DFT results

## Sn2Ir3Sc2 (R3m), neutral Sn antisite on the Ir site (site 2 of 3), 28-atom cell, from the pure elements
PBEsol results
formation enthalpy: 2.5 eV

## K2ScTlI6 (R3)
LDA results
calculated widest band gap in the vicinity of the Fermi level: 2.141 eV
calculated energy gap between occupied and unoccupied states: 2.141 eV

## WAlO4 (Pmmm)
HSE06 results
DOS within ~0.4 eV of EF: 0.121 states/eV per atom

## D03 trimanganese silicide, Cr substituting for Si, 1 in 8
PBEsol results
remark: doubtful: two programs disagree under PBEsol
spin polarization P close to the Fermi level: 39.05 %
net spin magnetisation per cell: 2.647 μ_B
maximum spin magnetic moment on a single atom: 1.952 μ_B

## CSi7 (C2/m), (100) surface, 11.2 Å film
MS-B86bl results
DOS within ~0.2 eV of EF: 0.331 states/eV per atom

## Ga6P3As2Sb (Cm), neutral vacant As site (site 1 of 2), 36-atom cell
r2SCAN results
average outward displacement of the defect's nearest neighbors: -0.240 Å
largest host-atom relaxation distance: 0.955 Å

## Ag2LaSrGe2(11-20) (P-3m1), 9.1 Å film
PBEsol results
specific surface energy: 1.1 J/m²

## BiAsSe3 (R3m), sheet, 1 layer
rVV10 results
CBM depth below vacuum: 5.2 eV

## Tl2LiAgI2Cl2 (Pmm2)
BEEF-vdW results
atomic volume: 35 Å3/atom

## Ga4AsSb3 (Cm), Al substituting for Ga (site 2 of 6), 3.12% Al
HSE06 results
lattice parameter along the a axis: 14.76 Å
b-axis length: 8.522 Å
c-axis lattice parameter: 7.375 Å
mean dopant–neighbour distance over the 4 closest atoms: 2.586 Å
relative change in volume per atom: -0.025 %

## zirconium(IV) molybdate (P-3m1)
rev-vdW-DF2 results
heat of formation: -2.5 eV per atom

## Ta2Nb2Ru (I4/mmm)
r2SCAN results
DOS within ~0.4 eV of EF: 0.607 states/eV per atom